Computed values

formula, system, functional, remark, ⁷¹Ga C_Q [MHz]
amorphous InGaZnO4 cooled from the melt at 3 K/ps, "Ga atom (bonded to 4 O at 1.79 to 1.88 Å), defect-free, quenched sample 7", r2SCAN with semicore states, such values missed their lab check; a learned potential made the glass, -19.3